First-principles data

r2SCAN gives the (0001) surface of SiP (space group P63/mmc) a surface energy σ of 0.0 J m-2.
r2SCAN+rVV10 predicts that Lu$_{2}$O$_{2}$Se (space group P$\bar{3}$m1, #164) has a mean atomic volume of 16 Å3/atom.
r2SCAN predicts that the (0001) surface of scandium niobium oxide (ScNb$_{3}$O$_{6}$) (space group P6$_{3}$22, #182) has a surface energy σ of 1.8 J m-2.
r2SCAN predicts that the (001) surface of Si11As4 (space group C2/m) (remark: may be polar) has a surface energy σ of 1.0 J m-2.
HSE06 gives K$_{2}$Hf$_{3}$O$_{6}$(O$_{2}$) (space group Cmcm, #63) a mean atomic volume of 17 Å3/atom.
r2SCAN+rVV10 predicts that Au$_{3}$Sn$_{2}$Si$_{3}$P$_{6}$ (space group I$\bar{4}$3m, #217) has a modulus of rigidity of 42 GPa and an elastic modulus of 111 GPa.
r2SCANh gives aluminum rhenium oxide (AlRe$_{3}$O$_{12}$) (space group R3m, #160) a mean atomic volume of 17 Å3/atom.
HSE06 gives GaSbO$_{4}$ (space group Cmmm, #65) a calculated smallest direct band-gap energy E$_{g}$,dir of 3.16 eV, a calculated band gap in the presence of spin-orbit coupling of 3.16 eV, a theoretical density of 6.58 g/cm³ and an E$_{compound}$ − E$_{competing}$ phases of -99 meV atom⁻¹. Experiment gives GaSbO4 (tetragonal, P42/mnm) a density of 6.54 g/cm³ (powder, experimental density).
r2SCAN+DMFT at 600 K with a fixed double counting gives B2 FeSi (double counting: fixed, bands: r2scan, kelvin: 600) a sensitivity of the electrical resistivity to a factor-of-ten decrease in the assumed scattering rate of 87 %.
r2SCAN gives Nb2Zn5Al (space group P4/mmm) a calculated energy band gap of 0.0 eV.
r2SCAN+rVV10 gives Sc2Ge2O7 (space group Fd-3m) an E$_{f}$ of -2.8 eV atom⁻¹.
an independent-particle absorption spectrum (r2SCAN+rVV10, shifted to HSE06's gap) predicts that GaSiTe (space group R$\bar{3}$m, #166) has a zero-frequency birefringence at the independent-particle level of 0.093, a spread in the absorption edge across light polarizations of 0.45 eV, an independent-particle refractive index in the long-wavelength limit of 3.09, an ε$_{∞}$ (IPA) of 9.56, a photovoltaic efficiency limit for an absorber thickness of 50 nm of 3.0 % and a calculated offset of the absorption edge above E$_{g}$ of 1.27 eV.
HSE06 predicts that cadmium zinc oxide (CdZnO$_{2}$) (space group P$\bar{4}$m2, #115) has a mean atomic volume of 14 Å3/atom.
HSE06 predicts that AlSi$_{8}$As (space group Pmn2$_{1}$, #31) has a minimum vertical separation between the two lowest conduction bands near the CBM (HSE06, up to 5 eV) of 0.00 eV.
vdW-DF3-opt2 gives thallium bismuth sulfide (TlBiS$_{4}$) (space group P4/nbm, #125) a mean atomic volume of 24 Å3/atom.
r2SCAN predicts that YNbB4 (space group P6/mmm) has a modulus of rigidity of 221 GPa and an elastic modulus of 500 GPa.
B3LYP, of the electrons alone, at long wavelengths predicts that NaAl(CN$_{2}$)$_{2}$ (space group Pbcn, #60) has a refractive index anisotropy (Δn) of 0.443 and a refractive index n of 1.790.
r2SCAN+rVV10 gives the (310) surface of thallium tin bromide (TlSn$_{2}$Br$_{5}$) (space group I4/mcm, #140) a surface energy σ of 0.3 J m-2.
r2SCAN, from the Fermi surface gives nickel indium tin oxide (Ni$_{2}$In$_{3}$SnO$_{8}$) (space group C2/m, #12) an average plasma frequency of 2.49 eV.
r2SCAN+D4 predicts that Li2Se2 (space group P63/mmc) has a calculated energy band gap of 0.5 eV.
r2SCAN gives L10 MnGa (space group P4/mmm) a maximum magnetic moment on an individual atom of 3.45 Bohr magnetons, a volume magnetization μ$_{0M}$ of 0.00 T, a magnitude of the spin polarization at the Fermi level of 0.00 % and an energy advantage of parallel spin alignment over the best alternative arrangement of -75 meV per magnetic atom. As measured, MnGa (L1_0, P4/mmm) has a saturation magnetisation of 0.78 T.
r2SCAN+rVV10 predicts that Li$_{4}$In$_{7}$AlGe$_{4}$Sb$_{4}$ (space group P3m1, #156) has a modulus of rigidity of 28 GPa and an elastic modulus of 70 GPa.
HSE06 with spin-orbit coupling where it matters, averaged at 300 K, over all directions predicts that LiSH (space group P4/nmm, #129) has a HSE06 mean hole effective mass m$_{h}$* of 1.73 m0.
r2SCAN+U predicts that Fe4As2O9 (space group Pbam) has a bulk modulus B$_{0}$ of 92 GPa.
r2SCAN gives actinium aluminum nitride (AcAl$_{2}$N$_{3}$) (space group Cmc2$_{1}$, #36) a static dielectric constant of 23.
r2SCAN+U gives thallium copper oxide (TlCuO$_{2}$) (space group Cmcm, #63) a theoretical density of 7.40 g/cm³.
r2SCAN+U gives CsTlTi$_{4}$V$_{6}$O$_{24}$ (space group P2$_{1}$, #4) a bulk modulus B$_{0}$ of 76 GPa.
r2SCAN predicts that the (321) surface of potassium zinc gallium phosphide (K$_{4}$ZnGa$_{12}$P$_{10}$) (space group I$\bar{4}$3m, #217) (remark: may be polar) has a surface energy σ of 0.8 J m-2.
Boltzmann equation in r2SCAN+U predicts that AlTi(BO$_{3}$)$_{2}$ (space group R$\bar{3}$, #148) (temperature: 300) (remark: without scattering by spins) has an average lattice thermal conductivity at 300 K from the Boltzmann transport equation with r2SCAN+U of 27.21 W m-1 K-1, a lattice thermal conductivity along the least conductive direction at 300 K (BTE, r2SCAN+U) of 24.19 W m-1 K-1 and a lattice thermal conductivity anisotropy κ$_{max}$/κ$_{min}$ at 300 K (r2SCAN+U, BTE) of 1.23.
HSE06 predicts that Li$_{3}$Zr$_{4}$Pt$_{4}$In$_{3}$Sn (space group R3m, #160) has a calculated energy band gap of 1.4 eV.
QSGW with the vertex gives Hg(IO$_{3}$)$_{2}$ (space group P2$_{1}$, #4) a quasiparticle band gap from QSGW including vertex corrections of 5.22 eV and a minimum direct band gap from QSGW with vertex corrections of 5.30 eV.
r2SCAN predicts that calcium yttrium copper oxide (Ca$_{3}$YCu$_{4}$O$_{8}$) (space group I4/mmm, #139) has a maximum magnetic moment on an individual atom of 0.23 Bohr magnetons, a volume magnetization μ$_{0M}$ of 0.00 T, a magnitude of the spin polarization at the Fermi level of 0.00 % and an energy advantage of parallel spin alignment over the best alternative arrangement of -7 meV per magnetic atom.